Simulation summary

At the r²SCAN level, a (110)-oriented B20 CoGe surface (remark: on the first side of (110), nearest to Co) shows a DFT-r2SCAN reaction barrier for H2 dissociation starting from the free molecule and clean surface of 0.13 eV, an activation barrier E_a for H2(ads) dissociation calculated with the r2SCAN functional of 0.03 eV and an E_FS(H2 dissociation, adjacent fragments, r²SCAN) of -0.16 eV.
At the HSE06 level, MgCuAgSiTe4 [I-4] shows a calculated smallest direct band-gap energy E_g,dir of 1.78 eV.
According to HSE06, PdK2S [Cmme] has a net magnetic moment μ of 0.00 μB/atom.
At the GGA-PBEsol level, a (001)-oriented YLa4ON4 surface [C2/m] shows a surface energy γ of 0.89 J/m².